Calculated properties

MgTe (space group Fm-3m), started as P3221 by PBE+D3(BJ) -> shear modulus (VRH average) 36.34 GPa, aggregate Young's modulus Y (VRH) 89.42 GPa, elastic stiffness constant C11 111.9 GPa, elastic stiffness constant C12 27.00 GPa, elastic stiffness constant C44 32.75 GPa, E − E_rocksalt 1.84 meV/atom